DFT results

thermal ALD of Ir on Ir(111) from Ir(MeCp)(chd), then HCOOH, doses: 10 Pa for 2 s then 100 Pa for 10 s, with 5 s purges, chd: 1,3-cyclohexadiene | a mean-field microkinetic model on rev-vdW-DF2 (worse than guessing on published processes) (remark: this model missed its lab check; the model has no sink for the precursor's carbon, so any that stays limits growth; no growth of Ir, with solid C favoured; that may be false, as this functional puts deposition too far uphill; not yet steady) | net per-cycle Ir growth at 200 °C 0.00 atoms/nm²
Ir(CH₂CHCH₂)₃–purge–Si₂Cl₆–purge–H₂–purge sequence for thermal ALD of IrSi on the Si-terminated IrSi(011) substrate (lattice constants b < a < c), doses: 10 Pa for 2 s then 100 Pa for 10 s then 100 Pa for 10 s, with 5 s purges | a mean-field microkinetic model on optB88-vdW//rev-vdW-DF2 (worse than guessing on published processes) (remark: this model missed its lab check; growth from the precursor alone may be false; the model has no sink for the precursor's carbon, so any that stays limits growth; self-limited growth, off the film's composition, with solid C favoured) | net per-cycle Ir growth at 200 °C 1.9 atoms/nm² | net per-cycle Si growth at 200 °C 0.011 atoms/nm²